DFT results

| compound | system | method | remark | quadrupole coupling C_Q of ¹⁷O [MHz] |
|---|---|---|---|---|
| amorphous InGaZnO4 | O atom (bonded to 2 In, 1 Ga and 1 Zn; to 1 In, 1 Ga and 1 Zn without the defect; 3.63 Å from the defect) at an O vacancy (charge +2; the missing O was bonded to 1 In and 3 Zn; nearest metals Zn at 2.0 Å, In at 2.2 Å, Zn at 2.4 Å, Zn at 2.7 Å and Zn at 3.3 Å) | HSE06 on r2SCAN geometries | such values missed their lab check; a learned potential made the glass; includes a lasting rearrangement of the glass | -3.30 |